Computed values

We ran HSE06 on r2SCAN geometries on an O atom (bonded to 3 In and 1 Ga; 3.98 Å from the defect) at interstitial H (charge -1; as H on metal; nearest metals In at 1.7 Å, In at 2.0 Å, Ga at 3.2 Å, Ga at 3.5 Å and In at 3.5 Å) in amorphous In-Ga oxide (In:Ga = 1:1) (remark: such values missed their lab check; a learned potential made the glass; usually not the lowest form at this charge; includes a lasting rearrangement of the glass) and found that its oxygen-17 quadrupolar coupling C_Q is -1.87 MHz. We ran HSE06 on r2SCAN geometries on an O atom (bonded to 1 In and 3 Zn; to 4 Zn without the defect; 2.29 Å from the defect) at an O vacancy (charge 0; the missing O was bonded to 1 In and 3 Zn; nearest metals Zn at 1.8 Å, Zn at 1.8 Å, Zn at 1.8 Å, In at 2.2 Å and Zn at 3.1 Å) in amorphous In-Zn oxide (In:Zn = 1:3) (remark: such values missed their lab check; a learned potential made the glass; includes a lasting rearrangement of the glass) and found that its oxygen-17 quadrupolar coupling C_Q is 1.75 MHz. When the reaction Mo(PhEt)2 → Mo(PhEt)* + PhEt* (Mo(PhEt)2 = bis(ethylbenzene)molybdenum) at a full inhibitor layer of bis(dimethylamino)dimethylsilane (bound by SiMe2(NMe2)2 → SiC4H12N* + C2H6N*; 1.1 per nm²), less one molecule per cell, on clean (100) surface of TiN (1.78 nm² cell, gas at 10 Pa) is calculated with transition-state theory on r2SCAN+rVV10 (remark: not checked against measurements; a by-product's leaving isn't counted; a structure isn't fully relaxed; from a constrained structure, not a true saddle; with estimated vibrations), the log10 of the site-normalised net rate (s⁻¹) at 150 °C, parallel reactions not considered is 4.2, the log10 of the site-normalised net rate (s⁻¹) at 250 °C, parallel reactions not considered is 4.1 and the log10 of the site-normalised net rate (s⁻¹) at 350 °C, parallel reactions not considered is 3.8. We ran a collision-limit estimate on CCSD(T)//PBE0-D3(BJ) on the gas-phase reaction ReO3Cl → ReO3 + Cl (remark: not checked against measurements) and found that its log10 of the upper limit to the high-pressure-limit rate constant (s⁻¹) at 200 °C is -26.6, its log10 of the upper limit to the high-pressure-limit rate constant (s⁻¹) at 300 °C is -19.0 and its log10 of the upper limit to the high-pressure-limit rate constant (s⁻¹) at 400 °C is -13.7. We ran ωB97M-V/SMD//B3LYP-D4 on the aqueous cleavage of the Sb-O bond of Sb(OH)2-OSb(OH)2 (a cluster model of the native oxide of a III-V compound of Sb) by HF with H3O⁺ (3 further explicit waters, etchant at 1 mol/L, its parts already together, an alternative to the lowest path found, associative path) (remark: this method missed its lab check; rough, as a constrained structure stands in for a saddle) and found that its effective activation Gibbs energy at 25 °C (maximum rise above the lowest preceding minimum, reactants included) is 18.2 kJ mol⁻¹. We ran DFT-r2SCAN on MoSi2 [I4/mmm] (C11b structure, in compression along [110], other stresses relaxed) and found that its E (small strain) is 450 GPa. When a Hf atom (in C6H18HfN3; bonded to 3 N, and to Si of the surface) of the adsorbed product of the step Si-H* + Hf(NMe2)4 → Si-Hf(NMe2)3* + HNMe2 on 4H-SiC(0001), with one H on each top Si atom (coverage 1.02 per nm²) is calculated with r2SCAN on r2SCAN+rVV10 geometries (remark: the product may have lower forms), the ground-state QTAIM charge of Hf is 2.16 e, the Bader charge of Hf with the core hole (hole charge included) is 1.98 e and the adsorbate Bader electron gain in the core-hole state (overstates charge transfer) is 0.42. We ran rev-vdW-DF2//r2SCAN+rVV10 on the reaction Sn* + 4 F* + NH3(g) → Sn vacancy + SnF4(NH3)(g) at a top Sn atom (originally bonded to 6 F) on SnF4 surface with (001) orientation (1.65 nm² cell) (remark: not checked against measurements) and found that its overall reaction energy per atom removed is 2.07 eV. We ran DFT-HSE06 on polar orthorhombic (Pca21) ZrO2 with Y on 6.25% of the cation sites, Sc on 6.25% of the cation sites and compensating vacancies on 3.12% of the O sites (stress-free, one quasi-random Zr28Y2Sc2O62 cell, single domain, axis 1 the long one and 3 along the polarization as counted from fluorite) (remark: not checked against measurements; a more distorted form of the stress-free polar phase is lower) and found that its elastic stiffness constant C11 is 326 GPa, its elastic stiffness constant C22 is 381 GPa, its elastic stiffness constant C33 is 390 GPa, its elastic stiffness constant C23 is 129 GPa, its elastic stiffness constant C13 is 102 GPa and its elastic stiffness constant C12 is 131 GPa. We ran r2SCAN+rVV10 on the band of the bend of SiH bonded to Cl and two Ge (the higher in wavenumber of 2 such; one mode per cell) at the reacting site before the step Cl* + H* → HCl(g) (with both atoms from the first of two neighbouring top atoms that aren't dimerised (SiH-Cl and SiH-H); each site atom also has an outer H) on otherwise H-covered Ge(001)-2×1, with its top layer of Si (2.6 nm² cell) and found that its harmonic frequency is 762 1/cm and its harmonic band position after H → D exchange is 561 1/cm. We ran DFT (LDA) on wurtzite GaN with B on 16.7% of the cation sites (stress-free, one quasi-random Ga40B8N48 cell) (remark: not checked against measurements) and found that its basal-plane static dielectric constant at fixed strain is 9.99 and its static dielectric constant parallel to c at constant strain, ε_∥^S is 13.41. When an O atom (bonded to 2 In and 1 Zn; to 2 In, 1 Ga and 1 Zn without the defect; 3.56 Å from the defect) at interstitial H (charge -1; as a hydroxyl; nearest metals Zn at 2.1 Å, Zn at 2.3 Å, Ga at 2.3 Å, In at 2.7 Å and In at 3.0 Å) in a-In–Ga–Zn–O with cation ratio In:Ga:Zn = 2:1:1 is calculated with DFT-r2SCAN (remark: not checked against measurements; a learned potential made the glass; it may ionize in a larger cell; metals trap two of the electrons, and in HSE06 such forms are almost never as stable as charge +1; without the cell's charged background, about 0.2 eV higher per unit of positive charge; with the core hole its sign may differ), the initial-state oxygen 1s core-electron binding energy minus its mean value in the film without defects is -0.83 eV and the change in the atom's initial-state O 1s binding energy on introducing the defect is -0.60 eV. When the process LaBr2(NH2)(g) + e⁻ → LaBr(NH2)(g) + Br⁺(g) + 2e⁻ is calculated with r2SCAN-D4//ωB97X-D3(BJ) (remark: not checked against measurements), the minimum energy thermochemically required for the reaction at 0 K is 16.58 eV. When Zn at the Σ3 (111)[1-10] symmetric tilt grain boundary of bcc Mo (one solute atom per 0.69 nm²) is calculated with DFT-PBEsol (remark: the same calculation in r2SCAN missed its lab check), the segregation energy at the most stable site, relative to a substitutional site in bulk Mo (negative = favorable segregation) is -0.51 eV. When the TS structure for the gas-phase reaction between Al(CH3)3 and Si(OH)(OSiH3)3 forming Al(OSi(OSiH3)3)(CH3)2 with loss of CH4 (singlet path; second reactant: a molecular model of a lone silanol; surface modeled: silica) is calculated with ωB97X-D3(BJ), the length of the Al-C bond being cleaved is 2.10 Å, the MBO of the breaking Al–C bond is 0.74, the length of the H-O bond being cleaved is 1.14 Å, the MBO of the breaking H–O bond is 0.50, the r_Al–O (forming bond) is 1.92 Å and the Mayer bond index for the forming Al-O bond is 0.54. When NiAs-type SnIr ((0001) top surface, current along [11-20], single crystal with fully diffuse surfaces) is calculated with r2SCAN + a Boltzmann size-effect model (remark: not checked against measurements; its bulk resistivity comes from a calculation that missed its lab check), the thin-film resistivity at 295 K and 5 nm thickness is 18.9 micro-ohm cm, the thin-film resistivity at 295 K and 10 nm thickness is 13.3 micro-ohm cm and the thin-film resistivity at 295 K and 20 nm thickness is 10.4 micro-ohm cm.